Computed values

1. CuAl2 (I4/mcm), sulfur in an interstitial position, most stable site, S next to 4 Al: r²SCAN minimum S-Al distance 2.27 Å, distance from S to the nearest ideal Al lattice site 1.81 Å